DFT results

DFT (r2SCAN) run on La3AgAl3 in C2/m finished: unscreened plasma energy of free electrons = 2.31 eV, least unscreened plasma energy over polarisations = 2.09 eV, lowest plasmon = 11.92 eV, plasmonic quality −ε1/ε2 at 633 nm = 0.15, sunlight absorbed by an opaque piece = 39 %, daylight through a 10 nm film = 21 %
DFT (r2SCAN) run on Mg6Pd5Sb in No. 71 finished: permittivity at 633 nm (ε1) = -12, permittivity at 633 nm (ε2) = 16
r2SCAN+U run on Sr2Co2O5 in No. 8 finished: nearest neighbours (Co–O) = 1.75 Å, nearest neighbours (Sr–O) = 2.43 Å
DFT (r2SCAN) run on ScGaAl in No. 194 finished: absorption of a small sphere in water (400 to 700 nm) = 12 μm²/μm³, absorption of a small sphere in water (700 to 1350 nm) = 4.6 μm²/μm³
DFT (r2SCAN) run on Ca2LaMg2In2 in No. 166 finished: permittivity at 633 nm (ε1) = 0.42, permittivity at 633 nm (ε2) = 18
DFT (r2SCAN) run on Ba2RhZn3Sn4 in No. 115 finished: permittivity at 633 nm (ε1) = -5.7, permittivity at 633 nm (ε2) = 18
DFT (r2SCAN) run on La5Ru2Au in No. 140 finished: mean Bader charge (La) = 1.04 e, mean Bader charge (Ru) = -1.68 e, mean Bader charge (Au) = -1.86 e
DFT (r2SCAN) run on Th3HgC in No. 221 finished: permittivity at 633 nm (ε1) = -4.6, permittivity at 633 nm (ε2) = 25
r2SCAN+U run on KW3Cl9 in No. 162 finished: distance to the next valence band of its spin = 0.02 eV
DFT (r2SCAN) run on Y3Pt8Cu in No. 160 finished: states at Fermi level with spin-orbit coupling = 0.58 per eV per atom, cohesive energy with spin-orbit coupling = 5.72 eV/atom
DFT (r2SCAN) run on BaIrTeO6 in P312 finished: Curie Weiss temperature = 14 K
r2SCAN+U shifted to the HSE06 gap run on LiMn2O2(PO4)2 in No. 1 finished: calculated onset above band gap = 0.06 eV, onset of direct absorption at 10 per μm = 2.69 eV, direct absorption at 589 nm = 0.00 per μm, efficiency of an ideal solar cell 0.5 μm thick by direct absorption = 8.9 %
r2SCAN+U run on MgNiCoO4 in No. 74 finished: mean Bader charge (Mg) = 1.74 e, mean Bader charge (Ni) = 1.45 e, mean Bader charge (Co) = 1.54 e, mean Bader charge (O) = -1.18 e
DFT (r2SCAN) run on La3MgSn12 in P4/mmm finished: states at the Fermi level = 0.54 per eV per atom
r2SCAN+rVV10 run on Cs3Ag2PuCl9 in P-3m1 finished: nearest neighbours (Ag–Cl) = 2.58 Å, nearest neighbours (Pu–Cl) = 2.62 Å, nearest neighbours (Cs–Cl) = 3.52 Å
DFT (r2SCAN) run on NiHfON in No. 11 finished: sizes of spin moments (with spin-orbit coupling, Ni) = 0.27 μB